First-principles data

* Mo (space group Im-3m), N-O pair (interstitial N and interstitial O), 108-site supercell: r2SCAN (remark: not checked against measurements; the interaction reaches far, so further shells and periodic images may matter) binding energy (of the most stable configuration found, positive if they attract) 0.569 eV
* Al (space group Fm-3m), W-N pair (W on Al's site and interstitial N), 108-site supercell: RPBE on rescaled r2SCAN geometries (remark: not checked against measurements; takes r2SCAN's k-mesh correction, which is too large for this functional; the interaction reaches far, so further shells and periodic images may matter; may not be converged with the k-mesh) binding energy (of the most stable configuration found, positive if they attract) 0.152 eV